First-principles data

MnFe2PtGe2 [P3m1] by MACE-MPA-0 (machine-learned potential) → incompressibility 65 GPa
rock salt titanium(III) nitride, +1.5% biaxial strain in the (001) plane by MEAM (force field) (remark: without LO-TO splitting) → highest Γ-point phonon frequency 509 cm⁻¹
Cd3HgSe2Te2 [Pmm2], -3% biaxial strain in the (001) plane by MACE-MPA-0 (machine-learned potential) → E_strained − E_unstrained 6.984 meV per atom, average in-plane normal stress (+ tensile, − compressive) -1.115 GPa
TaNbP2 [Imm2], +0.5% biaxial strain in the (010) plane by DFT-LDA (remark: without LO-TO splitting) → highest Γ-point phonon frequency 401 cm⁻¹
RuCoNi2Si8 [P4mm], -1% biaxial strain in the (001) plane by DFT (PBE) → lattice parameter a 3.797 Å, cell length c 11.26 Å, mass per unit volume 5.137 g/cm3, average nearest-neighbour interatomic distance 2.333 Å, smallest first-neighbour distance of silicon 2.290 Å, maximum distance from Si to its first-shell neighbors 3.095 Å
Sc4Se3Te3 [Pm] by DFT (r2SCAN) (remark: doubtful: it includes the strain energy of another functional's geometry) → formation energy per atom -1.5 eV atom⁻¹
TaCo2 [Fd-3m], +1% biaxial strain in the (111) plane, other dimensions held by DFT-LDA → near-Fermi-level density of states (DOS, window half-width ≈ 0.2 eV) 1.475 states/eV per atom, spin polarization ratio near the Fermi energy -12.58 %, maximum local spin moment 0.280 μ_B
Zr2Ge2TeO [P4mm], at 5 GPa by DFT (PBE) → lattice parameter a 3.489 Å, cell length c 8.910 Å, mass per unit volume 7.214 g/cm3, average nearest-neighbour interatomic distance 2.603 Å, smallest first-neighbour distance of zirconium 2.506 Å, maximum distance from Zr to its first-shell neighbors 2.875 Å